First-principles data

Task: estimate the r²SCAN result for CeOS (P4/nmm, tetragonal).
Answer: formation energy -2.9 eV/atom

Q: What does r2SCAN+U give for barium plutonium oxide (Ba5Pu2O12) (P-1, triclinic)?
A: The sizes of spin moments (with spin-orbit coupling, Pu) is 1.14 μB.

Q: What does HSE give for AgAsS2 (C2/c, monoclinic)?
A: The calculated least direct gap is 1.49 eV and the calculated band gap with spin-orbit coupling is 1.41 eV.
When AgAsS2 (phase not stated) is measured, the smallest direct gap is 2.14 eV (293 K, photoconductivity spectral maximum) and the band gap is 2.08 eV (295 K, indirect, polarization perpendicular to crystal axis, indirect absorption edge).

Q: What does HSE give for cesium calcium mercury selenide (Cs2CaHg2Se4) (C2/m, monoclinic)?
A: The calculated least direct gap is 1.95 eV, the calculated band gap with spin-orbit coupling is 1.81 eV and the calculated least direct gap with spin-orbit coupling is 1.81 eV.